compound	system	method	remark	result
α-cristobalite SiO2(101) with 4.9 single silanols per nm²	reaction O-Fe(iPr-amd)* + H2O → O-Fe(OH)* + HiPr-amd (co-reactant's ligand exchange; following O-H* + Fe(iPr-amd)2 → O-Fe(iPr-amd)* + HiPr-amd; the grafted Fe is bonded to one O and one OH of the surface; iPr-amd = N,N'-diisopropylacetamidinato), 1.63 nm² cell	r2SCAN+rVV10	-	formed Fe-O bond length in the final state (FS) 1.79 angstrom
p(2×2) asymmetric-dimer phase of clean Si₀.₅Ge₀.₅(100)	C atom (bonded to H and 2 O) of intact adsorbed HCOOH, coverage 0.82 per nm²	PBEsol ΔSCF on r2SCAN+rVV10 geometries	not checked against measurements; one random arrangement of the alloy; less sure, as electrons probably drifted into a level that the hole pulls down	ΔEb(C 1s) relative to the C site with bonds to H and 2 O in an isolated HCOOH molecule -2.72 eV
thermal ALD of ZrSi2 on Si-terminated ZrSi2(021) (axes c < a < b) from Zr(CH3O)(MeCp)2(CH3), then SiH3CH3	doses: 10 Pa for 2 s then 100 Pa for 10 s, with 5 s purges	a mean-field microkinetic model on RPBE//rev-vdW-DF2 (worse than guessing on published processes)	this model missed its lab check; the model has no sink for the precursor's carbon, so any that stays limits growth; no growth of ZrSi2, with solid SiC favoured; that may be false, as this functional puts deposition too far uphill	net Si gain per ALD cycle at a substrate temperature of 300 °C 0.018 atoms/nm²; net Zr gain per ALD cycle at a substrate temperature of 300 °C 0.00 atoms/nm²
bare β-Ga2O3(010)	C atom (bonded to 3 H and C; C-C 1.49 Å) of intact adsorbed acetylacetone (enol), coverage 0.73 per nm²	HSE06 ΔSCF on r2SCAN+rVV10 geometries	not checked against measurements; the surface is metastable, as it has a lower form; at best metastable, as a reacted form is lower; a bond of the surface opens	C 1s chemical shift ΔEb against C with 3 H and one C as neighbours (the heavy one at 1.50 Å) in acetylacetone vapour -0.05 eV
a-InZnO (In:Zn = 2:1)	O atom (bonded to 3 In; to 3 In and 1 Zn without the defect; 2.39 Å from the defect) at interstitial H (charge -1; as H on metal; nearest metals In at 1.7 Å, Zn at 1.8 Å, In at 2.1 Å, In at 3.3 Å and In at 3.4 Å)	r2SCAN meta-GGA	not checked against measurements; a learned potential made the glass; usually not the lowest form at this charge; without the cell's charged background, about 0.2 eV higher per unit of positive charge; with the core hole its sign may differ	O 1s BE shift (initial state only) vs. mean O BE of the defect-free film -0.29 eV; initial-state O 1s core-level shift (CLS) from the same atom's binding energy in the pristine structure -0.47 eV
a-InZnO (In:Zn = 1:1)	O atom (bonded to 3 In at 2.05 to 2.21 Å), defect-free, quenched sample 7	HSE06 on r2SCAN geometries	such values missed their lab check; a learned potential made the glass	¹⁷O C_Q 5.41 MHz
a-InZnO (In:Zn = 1:2)	84 O atoms, defect-free, quenched sample 5	HSE06 on r2SCAN geometries	such values missed their lab check; a learned potential made the glass	¹⁷O C_Q magnitude averaged over all sites 2.66 MHz; magnitude of the ¹⁷O quadrupole coupling constant C_Q averaged over the 9 atoms with 3 metal nearest neighbors 4.36 MHz; magnitude of the ¹⁷O quadrupole coupling constant C_Q averaged over the 73 atoms with 4 metal nearest neighbors 2.47 MHz
pristine ruthenium (0001) substrate	O atom (bonded to H and P; one of 2 alike) of intact adsorbed BuPO3H2, coverage 0.63 per nm²	RPBE ΔSCF on r2SCAN+rVV10 geometries	its lab check passed, but had no case like this	EB(O 1s) (EF = 0, calibrated to one experimental line) 532.87 eV